Calculated properties

Compound  System  Method  Remark  Result
amorphous In-Zn-O with In:Zn = 5:1  O atom (neighbours In at 2.03 Å (which has 5 O), In at 2.08 Å (6 O), In at 2.13 Å (6 O); H at 2.20 Å; 2.2 Å from the defect) at interstitial H (charge 0; as H on metal; nearest metals In at 2.0 Å, In at 2.1 Å, Zn at 3.1 Å, In at 3.2 Å and In at 3.5 Å)  DFT-r2SCAN  a learned potential made the glass; the structure isn't a minimum in HSE06; this form is never the stable one in HSE06  net s spin on the atom (in its PAW sphere) 0.006 electrons; net p spin on the atom (in its PAW sphere) 0.172 electrons
bcc-Mo Σ11[1-10](332) STGB with W impurities  replacing Mo, 4.3 solute atoms per nm²  LAK + Landauer transport  the same calculation in r2SCAN missed its lab check on pure metals' clean boundaries; the solute hardly binds there; the solute's site lies off the boundary plane; may not be converged  specific resistance added to the clean boundary's 0.022 fΩ m²; specific resistance 0.979 fΩ m²; mean electron reflection probability 53.1 %; Landauer conductance per area 0.5423 ×10¹⁵ S/m²
gas-phase reaction Fe(acnac)2 → Fe(acnac) + acnac  acnac: 4-methylamino-3-penten-2-onato  a collision-limit estimate on ωB97M-V//PBE0-D3(BJ)  not checked against measurements; a ground state's spin is unsure  log10 of an upper bound on the high-pressure rate constant in s⁻¹ (200 °C) -28.9; log10 of an upper bound on the high-pressure rate constant in s⁻¹ (300 °C) -20.3; log10 of an upper bound on the high-pressure rate constant in s⁻¹ (400 °C) -14.2
SiO<sub>2</sub> (amorphous, dried, strained and exposed Si, free OH: 1.4/nm²)  Cl atom (in AlCl2; bonded to Al) of reacted AlCl3 (split into AlCl2 (on O) and Cl (on Si)), areal coverage of 0.69 per square nanometer  r²SCAN ΔSCF on r²SCAN+rVV10 geometries  not checked against measurements; one small patch, and a learned potential made the glass; the surface is metastable, as it has a lower form; other products may be lower  core-level Cl 2p3/2 binding-energy shift (relative to Cl bonded to Al in gaseous AlCl3) -1.81 eV; initial-state part of the Cl 2p3/2 shift (relative to Cl bonded to Al in gaseous AlCl3) -1.02 eV; final-state (screening) part of the Cl 2p3/2 shift (relative to Cl bonded to Al in gaseous AlCl3) -0.79 eV
gaseous isopropoxodimethylaluminium dimer ([AlMe2(OiPr)]2)  C atom (bonded to 3 H and Al; one of 4 alike), gas phase, single molecule  r²SCAN on r²SCAN+rVV10 geometries  -  Bader charge of C (ground state) -0.65 e; Bader charge of C (with the core hole, counting its charge) -1.34 e
amorphous In-Ga-O with In:Ga = 1:5  In atom (bonded to 6 O; 3.87 Å from the defect) at an O vacancy holding one H (charge +1; as H on metal; the missing O was bonded to 1 In and 3 Ga; nearest metals Ga at 2.0 Å, In at 2.3 Å, Ga at 2.4 Å, Ga at 2.9 Å and In at 3.6 Å)  DFT-r2SCAN  not checked against measurements; a learned potential made the glass; without the cell's charged background, about 0.2 eV higher per unit of positive charge; with the core hole its sign may differ  initial-state In 1s binding-energy shift (relative to its element's mean in the defect-free film) 0.01 eV; initial-state In 1s binding-energy shift (relative to the same atom without the defect) 0.05 eV
reaction of the OH⁻ anion with GeH<sub>2</sub>(SiH<sub>3</sub>)–SiH<sub>3</sub> (model compound for SiGe) that cleaves the Ge–Si linkage in water  3 more waters included explicitly, 1 mol dm⁻³ etchant, proceeds directly with no adduct  r²SCAN-D4/SMD//B3LYP-D4  this method missed its lab check  Gibbs energy of the reactant complex relative to the separated reactants (25 °C) 33.8 kJ/mol; Gibbs energy of the intermediate relative to the separated reactants (with the bond broken and a new group on the center, 25 °C) 110.6 kJ/mol; Gibbs energy of the second transition state relative to the separated reactants (H transfer, 25 °C) 109.1 kJ/mol; Gibbs energy of the product complex relative to the separated reactants (25 °C) 29.5 kJ/mol
free-standing (111) slab of polar orthorhombic (Pca21) ZrO<sub>2</sub> with 5 cation layers  polar axis along c, each face with 1 × (2 N substituted for 3 O) per 46 Å² surface cell  one-shot HSE06 on r²SCAN+rVV10 orbitals and geometries  not checked against measurements  energy of the crystal that it was cut from relative to the bulk monoclinic (P21/c) phase 62.4 meV per cation
elemental silicon (Si)  zinc-hydrogen pair (Zn<sub>Si</sub>–H<sub>i</sub>), charge -1, Cs symmetry, local vibrational mode: the highest of 2, mainly a stretch of Si-H  RPBE at r²SCAN's lattice  rough, as the stretch pulls hard on its neighbours  harmonic wavenumber (64-site cell, one k-point) 1997 cm-1
NH<sub>2</sub>/NH-terminated a-Si<sub>3</sub>N<sub>4</sub> (4.3 NH<sub>2</sub> nm⁻², 4.3 NH nm⁻²)  etch step (*N)2(*NH)SiF + H2O(g) → (*N)(*NH)SiF(OH) + *NH (H2O breaking the Si-N back bond (to *N)), cleavage of the 1.82 Å bond of the Si initially coordinated by F at 1.61 Å and N at 1.70, 1.78 and 1.82 Å, cell area 1.16 nm²  r²SCAN+rVV10  this method missed its lab check on barriers; its edge-sharing tetrahedra may be unusually reactive; one patch of a glass that a learned potential made; one site of one small amorphous model; the surface is metastable, as it has a lower form  activation barrier (from the adsorbed state) 1.33 eV; transition-state energy (relative to the separated reactants) 0.59 eV; reverse barrier 2.64 eV
gaseous Mo(CO)2(PH3)  name: dicarbonyl(phosphine)molybdenum  binary-encounter-Bethe (BEB) theory on Hartree-Fock orbitals with an ωB97M-V threshold  not checked against measurements; Hartree-Fock's electronic state may differ from DFT's  total electron-impact ionization cross section at 8 eV 0.358 Å²; total electron-impact ionization cross section at 10 eV 1.62 Å²; total electron-impact ionization cross section at 12 eV 2.77 Å²; total electron-impact ionization cross section at 15 eV 4.43 Å²; total electron-impact ionization cross section at 20 eV 7.82 Å²; total electron-impact ionization cross section at 30 eV 12.6 Å²
interstitial C at the metastable form of the coincidence interface of tetragonal MoSi2(110) with O-terminated α-quartz SiO2(0001)  solute coverage 1 atom per 1.59 nm², 9:7 coincidence cell, 19° rotation, SiO<sub>2</sub> strained 4.4% and 4%  DFT-PBEsol  the same calculation in r2SCAN missed its lab check; an idealized interface, with no sites tried inside the SiO2; the partner has distorted; the clean interface may be only metastable; the conductor would break within itself first; the fracture surfaces are metastable; the bare oxygen-rich face may have a lower form  Rice-Wang change in the work of separation per solute atom (negative if embrittling) (solute on the MoSi2 fracture surface) 0.43 eV
gas-phase RuO<sub>2</sub>Cl<sub>2</sub> fragmenting into RuO<sub>2</sub>Cl and atomic chlorine  -  ωB97M-V//ωB97X-D3(BJ)  not checked against measurements  bond dissociation energy at 0 K 2.26 eV
gaseous CoOF  name: fluorooxocobalt  ωB97M-V//ωB97X-D3(BJ)  the triplet is spin-contaminated, so the true gap may differ much  electronic energy of the triplet relative to the quintet 0.47 eV
octafluorocyclobutane adsorbed on bare monoclinic HfO2(-111)  coverage 0.76 × 10¹⁴ cm⁻², molecular state  r²SCAN+rVV10  -  deformation energy of the surface 0.03 eV; deformation energy of the adsorbate 0.04 eV; interaction energy of the deformed adsorbate and surface -0.75 eV; nonlocal dispersion term of the adsorption energy -0.39 eV
polar o-Hf<sub>0.5</sub>Zr<sub>0.5</sub>O<sub>2</sub> co-doped on the cation sublattice with Lu (12.5%) and Nb (12.5%)  unstressed, one Hf<sub>12</sub>Zr<sub>12</sub>Lu<sub>4</sub>Nb<sub>4</sub>O<sub>64</sub> SQS, uniform polarization inversion, SA-type oxygen displacement across the cation planes, Pbcm structure on the path  r²SCAN+rVV10  not checked against measurements  switching barrier 134.1 meV per formula unit; energy of the reversed state relative to the start, with the dopants left in place 0.1 meV per formula unit; spontaneous polarization (half the charge switched along c) 66.7 μC/cm²